Simulation summary

Within HSE06, the neutral manganese self-interstitial in MnPd₅As (P4/mmm, tetragonal) (28-atom supercell) is found to have a N(E) within ~0.4 eV of EF of 0.214 states/eV per atom, a near-EF spin polarization of 28.78 %, a net μ_spin per cell of 24.16 μ_B and a maximum site-projected spin moment of 4.524 μ_B. An iridium-for-cobalt substitution (site 5 of 7) in Ru₂Co₇Cu₇ (P3m1, trigonal) (14.3% Ir doping) was studied in PBEsol, where its N(E) within ~0.4 eV of EF equals 0.836 states/eV per atom, its near-EF spin polarization equals -31.19 %, its net μ_spin per cell equals 9.225 μ_B and its maximum site-projected spin moment equals 1.708 μ_B.